First-principles data

Crystal	Symmetry	Case	Method	Cell volume per atom [Å3/atom]
monoclinic Ge3Sn	P2/m, No. 10	-	r²SCAN	26
tetragonal Ga7AlP8	P-4m2, No. 115	+1.2% biaxial strain in the (001) plane	GFN1-xTB (tight binding)	23